[DFT (PBEsol)] alpha-cristobalite SiO2 (101) surface carrying 4.9 × 10¹⁴ single silanols/cm², band of the O-H stretch of hydrogen-bonded OH bonded to Si (one mode per cell) at the reacting site after the step O-SiMe3* + ZrCl4 → O-ZrCl3* + SiMe3Cl (earlier: SiMe3(NMe2) binds at O-H and loses NMe2 as HNMe2), computational cell 1.6 nm² in area (remark: such values missed their lab check in r2SCAN+rVV10; the product may have lower forms): harmonic normal-mode frequency = 3432 cm-1